Computed values

r²SCAN run on tetragonal ordered Ba0.5Ca0.5 in P4/nmm, tetragonal, (100) slab, 9.3 Å film finished: density of states within about 0.2 eV of the Fermi level = 1.342 states/eV per atom